Simulation summary

MACE-MPA-0 (machine-learned potential) predicts that ordered Cd0.5Hg0.5S0.25Se0.75 (P3m1, trigonal) has a volume of 30 Å³ per atom.